C5H7N11O6 (P-1, triclinic); HSE06+D3(BJ) (remark: doubtful: the cell isn't fully relaxed); calculated E_g^dir: 3.171 eV; harmonic mean of the directional hole effective masses: 5.210 m_0
ZnGa2SnN4 (Pm, monoclinic); GGA-PBEsol (remark: doubtful: the gap is so narrow that the bands may be inverted); harmonic mean of the directional hole effective masses: 0.178 m_0